DFT results

compound & case & theory & remark & result \\
\hline
GeH$_{4}$ on hydroxylated bixbyite In$_{2}$O$_{3}$(111) with 3.4 bridging OH per nm² & molecular adsorption, coverage 0.56 nm⁻² & r2SCAN+rVV10 & - & Bader charge on the adsorbate (net, positive for electron loss) 0.02 e; vacuum-level change caused by the adsorbate -0.11 eV \\
SiH$_{3}$N(CH$_{3}$)$_{2}$ on the Ni/Si-terminated (111) surface of NiSi at an initial PF$_{3}$ coverage of 2.6 nm⁻² & 1.16 nm² surface supercell & rev-vdW-DF2 & the layer rearranges into a higher form than its reference, and a lower one may exist; an adsorbed state may be short-lived & Bader charge on the adsorbate (net) -0.06 e; work function shift upon adsorption -0.48 eV; highest harmonic wavenumber of the adsorbate 3064 cm^-1 \\
Rh(cyclo[CH2CHCHCHCHCH])(MeCp) adsorbed on Rh(100) & - & rev-vdW-DF2 & a bond is so stretched that an adsorbate may be little more than its pieces & Bader charge on the adsorbate (net) -0.29 e; adsorption-induced work function shift Δφ for a surface area of 1.82 nm² per adsorbate -1.03 eV; highest harmonic wavenumber of the adsorbate 3095 cm^-1 \\
Ti(N(CH3)2)2Cl2 adsorbed on Al-terminated Al3Ti(110) precovered with 8.6 Cl per nm² & 1.4 nm² surface supercell & rev-vdW-DF2 & the surface itself rearranges; may include a further rebuilding of the surface; the layer is metastable & Bader charge on the adsorbate (net) 0.01 e; work function shift upon adsorption 0.47 eV; highest harmonic wavenumber of the adsorbate 3023 cm^-1 \\
Ni(C2H4)Cl adsorbed on Al-terminated NiAl(100) & - & rev-vdW-DF2 & - & Bader charge on the adsorbate (net) -3.09 e; adsorption-induced work function shift Δφ for a surface area of 1.0 nm² per adsorbate 0.21 eV; highest harmonic wavenumber of the adsorbate 2957 cm^-1 \\
CH$_{4}$ on the Al/Sc-terminated (111) surface of Al$_{3}$Sc at an initial CH$_{3}$ coverage of 8.6 nm⁻² & 1.16 nm² surface supercell & rev-vdW-DF2 & - & Bader charge on the adsorbate (net) -0.02 e; work function shift upon adsorption -0.04 eV; highest harmonic wavenumber of the adsorbate 3054 cm^-1 \\